Computed values

Task: estimate the r2SCAN (VASP) result for Al on Ge's site at the intrinsic stacking fault on (111) in Ge [Fd-3m, No. 227] (net charge 0, dopant plus its carrier, as at high doping levels) (remark: not checked against measurements).
Answer: ΔE_seg (site adjacent to the fault plane, nearest position, negative = segregation favored) -0.052 eV